According to r2SCAN and r2SCAN+rVV10, Dy4Te3S4 [C2/m] has an electronic dielectric constant of 7.75, an index of refraction (n) of 2.78, an optical anisotropy Δn of 0.384, a reflectance in the transparent region below the gap of 0.222, an electronic polarizability α$_{e}$ of 49.5 Å³ per formula unit and a highest LO frequency of the IR-active modes of 328 cm-1.
According to r2SCAN and r2SCAN+rVV10, Cd$_{2}$HgTe$_{3}$ [Cc] has an electronic dielectric constant of 9.21, an ε$_{ion}$ of 4.56, an index of refraction (n) of 3.04, an optical anisotropy Δn of 0.015, a reflectance in the transparent region below the gap of 0.254 and an electronic polarizability α$_{e}$ of 36.3 Å³ per formula unit.
According to DFT-HSE06, TaTiScO$_{6}$ [P4$_{2}$nm] has an electronic dielectric constant of 4.95, an index of refraction (n) of 2.22, an optical anisotropy Δn of 0.121, a reflectance in the transparent region below the gap of 0.144 and an electronic polarizability α$_{e}$ of 13.8 Å³ per formula unit.
At the r2SCAN and r2SCAN+rVV10 level, SrLaAuSe2S [Cmcm] shows an electronic dielectric constant of 7.17, an index of refraction (n) of 2.68, an optical anisotropy Δn of 0.134, a reflectance in the transparent region below the gap of 0.208, an electronic polarizability α$_{e}$ of 24.7 Å³ per formula unit and a highest LO frequency of the IR-active modes of 249 cm-1.
According to DFT-r2SCAN, brownmillerite In$_{2}$Sr$_{2}$O$_{5}$ has an electronic dielectric constant of 3.86, an ε$_{ion}$ of 9.07, an index of refraction (n) of 1.97, an optical anisotropy Δn of 0.040, a reflectance in the transparent region below the gap of 0.106 and an electronic polarizability α$_{e}$ of 16.4 Å³ per formula unit.
According to DFT-r2SCAN, Li$_{6}$TeO$_{6}$ [R$\bar{3}$] has an electronic dielectric constant of 2.90, an ε$_{ion}$ of 7.80, an index of refraction (n) of 1.70, an optical anisotropy Δn of 0.001, a reflectance in the transparent region below the gap of 0.068 and an electronic polarizability α$_{e}$ of 11.6 Å³ per formula unit.
According to r2SCAN and HSE06, CuInO(PO4) [Pnma] has an electronic dielectric constant of 3.30, an ε$_{ion}$ of 5.06, an index of refraction (n) of 1.82, an optical anisotropy Δn of 0.070, a reflectance in the transparent region below the gap of 0.084 and an electronic polarizability α$_{e}$ of 9.83 Å³ per formula unit.
At the DFT-HSE06 level, CrAlIn$_{2}$S$_{6}$ [C2/c] shows an electronic dielectric constant of 6.80, an index of refraction (n) of 2.61, an optical anisotropy Δn of 0.117, a reflectance in the transparent region below the gap of 0.199 and an electronic polarizability α$_{e}$ of 32.9 Å³ per formula unit.
At the DFT-HSE06 level, Ba$_{6}$AsP$_{3}$ [R3] shows an electronic dielectric constant of 6.25, an index of refraction (n) of 2.50, an optical anisotropy Δn of 0.135, a reflectance in the transparent region below the gap of 0.184 and an electronic polarizability α$_{e}$ of 62.9 Å³ per formula unit.
According to DFT-HSE06, Ti$_{3}$HfO$_{8}$ [P$\bar{1}$] has an electronic dielectric constant of 5.55, an index of refraction (n) of 2.36, an optical anisotropy Δn of 0.116, a reflectance in the transparent region below the gap of 0.163 and an electronic polarizability α$_{e}$ of 17.7 Å³ per formula unit.
According to DFT-HSE06, SrCaZnP2 [Cmc21] has an electronic dielectric constant of 7.66, an index of refraction (n) of 2.77, an optical anisotropy Δn of 0.124, a reflectance in the transparent region below the gap of 0.220 and an electronic polarizability α$_{e}$ of 20.2 Å³ per formula unit.
At the r2SCAN and r2SCAN+rVV10 level, ErTlS$_{2}$ [R$\bar{3}$m] shows an electronic dielectric constant of 6.69, an ε$_{ion}$ of 15.3, an index of refraction (n) of 2.59, an optical anisotropy Δn of 0.131, a reflectance in the transparent region below the gap of 0.196 and an electronic polarizability α$_{e}$ of 15.7 Å³ per formula unit.
According to r2SCAN+U and HSE06, W$_{2}$AlCoO$_{8}$ [P$\bar{1}$] has an electronic dielectric constant of 5.30, an ε$_{ion}$ of 12.8, an index of refraction (n) of 2.30, an optical anisotropy Δn of 0.139, a reflectance in the transparent region below the gap of 0.156 and an electronic polarizability α$_{e}$ of 17.7 Å³ per formula unit.
At the DFT-HSE06 level, MgAlO$_{5}$As [C2/c] shows an electronic dielectric constant of 2.90, an index of refraction (n) of 1.70, an optical anisotropy Δn of 0.048, a reflectance in the transparent region below the gap of 0.067 and an electronic polarizability α$_{e}$ of 8.29 Å³ per formula unit.
At the DFT-r2SCAN level, SmOF [Pnma] shows an electronic dielectric constant of 3.56, an ε$_{ion}$ of 12.1, an index of refraction (n) of 1.89, an optical anisotropy Δn of 0.007, a reflectance in the transparent region below the gap of 0.095 and an electronic polarizability α$_{e}$ of 4.36 Å³ per formula unit. Experimentally, SmOF (phase not stated) has a refractive index of 1.82 (at 589 nm).
According to DFT-r2SCAN, WSnCu$_{6}$Se$_{8}$ [F$\bar{4}$3m] has an electronic dielectric constant of 9.23, an ε$_{ion}$ of 1.36, an index of refraction (n) of 3.04, an optical anisotropy Δn of 0.000, a reflectance in the transparent region below the gap of 0.255 and an electronic polarizability α$_{e}$ of 63.0 Å³ per formula unit.